Calculated properties

Crystal, Case, Method, Remark, Result
germanium at the Σ9 (221)[1-10] symmetric tilt grain boundary in fcc copper, one solute per 0.77 nm² of boundary area, r2SCAN, not checked against measurements, "segregation energy to the free surface, referenced to a substitutional solute in bulk Cu, most favourable site on either fracture surface (negative favours segregation) -0.90 eV"
"Pd at the Cu(111)/Ta2N(0001) coincidence interface (trigonal Ta2N, Ta-terminated)", "0.72 nm² of interface per solute atom, surface cell ratio 13:9, relative rotation 13.9°, residual Ta2N strain -1.2% / -1.2%", r2SCAN, "not checked against measurements; an idealized interface, with no sites tried inside the Ta2N; the conductor would break within itself first", solute segregation energy to the free Ta2N fracture surface relative to a substitutional site in bulk Cu (negative if bound) -0.47 eV
S at the coincidence interface of Cu(111) with N-terminated wurtzite AlN(000-1), "one solute atom per 0.72 nm², matched at 13:9 surface cells, rotated by 13.9°, AlN strained by -2.2% and -2.2%", r2SCAN, "not checked against measurements; an idealized interface, with no sites tried inside the AlN; the fracture surfaces are metastable; the conductor would break within itself first; includes a transfer of charge that parted faces wouldn't have", solute segregation energy to the free AlN fracture surface relative to a substitutional site in bulk Cu (negative if bound) -2.29 eV
"Pd at the Cu/TaN coincidence phase boundary, (111) plane of Cu against the N-terminated (0001) plane of WC-type TaN", "0.66 nm² of interface per solute atom, surface cell ratio 4:3, relative rotation 30°, residual TaN strain -0.6% / -0.6%", r2SCAN, "not checked against measurements; an idealized interface, with no sites tried inside the TaN; the fracture surfaces are metastable", solute segregation energy to the free TaN fracture surface relative to a substitutional site in bulk Cu (negative if bound) 1.20 eV